The reaction O-ZnMe* + H → O-Zn* + CH4 (ligand's removal by a hydrogen atom; following O-H* + ZnMe2 → O-ZnMe* + CH4; the grafted Zn is bonded to one O of the surface) on low-cristobalite SiO2(101) with 4.9 single silanol groups per square nanometre (1.63 nm² cell) was studied in RPBE//r2SCAN+rVV10 (remark: not checked against measurements), where its activation barrier (from the adsorbed state) equals 0.41 eV, its transition-state energy (relative to the separated reactants) equals 0.45 eV, its reverse barrier (from the adsorbed products) equals 1.92 eV and its overall barrier (largest rise from any state to a later one, desorption included) equals 0.45 eV.
Within HSE06-D3(BJ)//r2SCAN+rVV10, the etch step (*N)SiF3 + H2O(g) → *NH + SiF3(OH)(g) (H2O breaking the last Si-N back bond; once the site has reacted with 2 HF) on β-Si3N4(0001) slab covered with 6.0 F/nm² and 6.0 NH/nm² (1.50 nm² cell) (remark: r2SCAN+rVV10 missed its lab check on barriers) is found to have an activation barrier (from the adsorbed state) of 1.52 eV, a transition-state energy (relative to the separated reactants) of 1.07 eV and a reverse barrier (from the adsorbed products) of 1.78 eV.